| Formula | Symmetry | System | Functional | Remark | Result |
|---|---|---|---|---|---|
| Au3Ag2Sn | No. 12 | biaxially strained by -0.5% in the (001) plane | DFT (PBE) | - | average DOS within approximately ±0.2 eV of the Fermi level 0.230 states/eV per atom |
| Fe4Co3Pt | No. 123 | biaxially strained by +1% in the (100) plane | DFT (PBE) | - | average DOS within approximately ±0.2 eV of the Fermi level 0.980 states/eV per atom; spin polarisation in the vicinity of the Fermi level -69.06 %; maximum local spin moment 2.829 μ_B; energy difference ΔE with respect to the unstrained lattice 0.885 meV per atom; average in-plane normal stress (+ tensile, − compressive) 1.352 GPa |
| HfTiB4 | No. 191 | ε_[0001] = +2.4%, uniaxial | WC | - | average DOS within approximately ±0.2 eV of the Fermi level 0.117 states/eV per atom; energy difference ΔE with respect to the unstrained lattice 6.523 meV per atom; uniaxial stress (+ tensile, − compressive) 9.720 GPa |
| NbAlN2 | P-3m1 | -2.4% biaxial strain in the (0001) plane | DFT (PBEsol) | - | average DOS within approximately ±0.2 eV of the Fermi level 0.229 states/eV per atom |
| Hf2Nb2MoC5 | No. 166 | - | AM05 | - | average DOS within approximately ±0.2 eV of the Fermi level 0.323 states/eV per atom |
| L12 TaIr3 | - | +2.25% biaxial strain in (001), no Poisson relaxation | DFT (PBEsol) | - | average DOS within approximately ±0.2 eV of the Fermi level 0.392 states/eV per atom; mean Fermi velocity ⟨vF⟩ 5.789 10⁵ m/s; energy difference ΔE with respect to the unstrained lattice 35.23 meV per atom; average in-plane normal stress (+ tensile, − compressive) 16.36 GPa |
| TiMoS4 | No. 187 | - | r2SCAN+rVV10 | doubtful | average DOS within approximately ±0.2 eV of the Fermi level 0.150 states/eV per atom |
| CaF2-type cobalt disilicide | - | biaxially strained by -2% in the (001) plane | PW91 | - | average DOS within approximately ±0.2 eV of the Fermi level 0.352 states/eV per atom; mean Fermi velocity ⟨vF⟩ 7.279 10⁵ m/s; energy difference ΔE with respect to the unstrained lattice 6.689 meV per atom; average in-plane normal stress (+ tensile, − compressive) -4.141 GPa |
| TaIrCo2 | P4/mmm | +3.38% shear strain between [110] and [001] | DFT (PBE) | - | average DOS within approximately ±0.2 eV of the Fermi level 0.828 states/eV per atom; mean Fermi velocity ⟨vF⟩ 2.978 10⁵ m/s; energy difference ΔE with respect to the unstrained lattice 8.906 meV per atom; shearing stress (τ) 6.418 GPa |
| CdSnPCl | P3m1 | - | r2SCAN meta-GGA | - | average DOS within approximately ±0.2 eV of the Fermi level 0.178 states/eV per atom |
| CoCuSn2 | No. 164 | -2.4% biaxial strain in (11-20), no Poisson relaxation | DFT (PBE) | - | average DOS within approximately ±0.2 eV of the Fermi level 0.581 states/eV per atom; mean Fermi velocity ⟨vF⟩ 5.871 10⁵ m/s; energy difference ΔE with respect to the unstrained lattice 14.73 meV per atom; average in-plane normal stress (+ tensile, − compressive) -5.823 GPa |
| WCoSi2 | No. 123 | - | DFT (PBEsol) | - | average DOS within approximately ±0.2 eV of the Fermi level 0.746 states/eV per atom |
| AlMoCo4 | No. 216 | - | DFT (PBEsol) | - | average DOS within approximately ±0.2 eV of the Fermi level 1.372 states/eV per atom; spin polarisation in the vicinity of the Fermi level -10.06 %; maximum local spin moment 0.211 μ_B |
| Zr2AgC | No. 194 | - | DFT (PBE) | - | average DOS within approximately ±0.2 eV of the Fermi level 0.842 states/eV per atom |
| Ti3MoN2 | Imm2 | +1.5% uniaxial strain along [001] | r2SCAN meta-GGA | - | average DOS within approximately ±0.2 eV of the Fermi level 0.675 states/eV per atom; energy difference ΔE with respect to the unstrained lattice 1.593 meV per atom; uniaxial stress (+ tensile, − compressive) 2.887 GPa |
| NbWS4 | No. 187 | +1% biaxial strain in (0001), no Poisson relaxation | PBE+D3(BJ) | - | average DOS within approximately ±0.2 eV of the Fermi level 0.435 states/eV per atom; energy difference ΔE with respect to the unstrained lattice 2.990 meV per atom; average in-plane normal stress (+ tensile, − compressive) 2.634 GPa |
| Ag6InSn | P4/mmm | - | r2SCAN+D3(BJ) | - | average DOS within approximately ±0.2 eV of the Fermi level 0.266 states/eV per atom |
| PtNiAl2 | No. 31 | ε_[010] = -3%, uniaxial | DFT (PBE) | - | average DOS within approximately ±0.2 eV of the Fermi level 0.342 states/eV per atom; energy difference ΔE with respect to the unstrained lattice 4.952 meV per atom; uniaxial stress (+ tensile, − compressive) -3.563 GPa |
| hcp strontium | No. 194 | - | DFT (PBEsol) | doubtful | average DOS within approximately ±0.2 eV of the Fermi level 1.305 states/eV per atom |
| LaCu2 | No. 191 | - | DFT-LDA | - | average DOS within approximately ±0.2 eV of the Fermi level 0.610 states/eV per atom; mean Fermi velocity ⟨vF⟩ 5.436 10⁵ m/s |
| TaAg3 | No. 221 | - | r2SCAN meta-GGA | - | average DOS within approximately ±0.2 eV of the Fermi level 1.711 states/eV per atom; mean Fermi velocity ⟨vF⟩ 2.316 10⁵ m/s; C11 131.6 GPa; C12 139.3 GPa; C44 49.38 GPa |
| MnFe2Co | No. 156 | - | DFT (PBE) | - | average DOS within approximately ±0.2 eV of the Fermi level 1.322 states/eV per atom; mean Fermi velocity ⟨vF⟩ 2.633 10⁵ m/s; spin polarisation in the vicinity of the Fermi level 3.15 %; maximum local spin moment 1.271 μ_B; Drude ħω_p (rms average over x, y and z) 5.348 eV; basal-plane Drude plasma energy ħω_p 5.665 eV |
| CoNiB2 | No. 31 | ε_[100] = -1.5%, uniaxial | DFT (PBE) | - | average DOS within approximately ±0.2 eV of the Fermi level 0.450 states/eV per atom; energy difference ΔE with respect to the unstrained lattice 1.579 meV per atom; uniaxial stress (+ tensile, − compressive) -4.506 GPa |
| HfIrSi2 | Pmn21 | - | r2SCAN meta-GGA | - | average DOS within approximately ±0.2 eV of the Fermi level 0.368 states/eV per atom |